Computed values

AlN (aluminum nitride), Si-Ge pair ($\mathrm{Si_{Al}}$–$\mathrm{Ge_{Al}}$), charge -1, spin 1/2, about Cs symmetry, nucleus: N with 3 Al at 1.83 to 1.87 Å and 1 Ge at 2.03 Å, 2.03 Å from the atom with the most spin, mean of 2 alike / r2SCAN on HSE06 geometries (remark: this charge is never the stable one) / quadrupole coupling eQVzz/h of ¹⁴N 1.01 MHz / net spin on the atom (in its Voronoi cell) 0.046 electrons
h-boron nitride, Mg-Mg pair ($\mathrm{Mg_{B}}$–$\mathrm{Mg_{B}}$), at the measured lattice, charge -1, spin 1/2, about C1 symmetry, nucleus: N with 2 B at 1.40 Å and 1 Mg at 1.94 Å, 2.73 Å from the atom with the most spin / r2SCAN on HSE06 geometries (remark: this charge is never the stable one) / quadrupole coupling eQVzz/h of ¹⁴N -2.43 MHz / net spin on the atom (in its Voronoi cell) 0.060 electrons
wurtzite GaN (P63mc), Li on Ga's site next to P on N's site, charge -1, spin 1/2, about C3v symmetry, nucleus: N with 4 Ga at 1.95 to 1.96 Å, 3.4 Å from the atom with the most spin, mean of 3 alike / r2SCAN on HSE06 geometries / quadrupole coupling eQVzz/h of ¹⁴N 0.26 MHz / net spin on the atom (in its Voronoi cell) 0.034 electrons